{"compound": "InPbBi", "space_group": "I41md", "method": "r2SCAN+rVV10", "formation energy [eV atom⁻¹]": 0.04}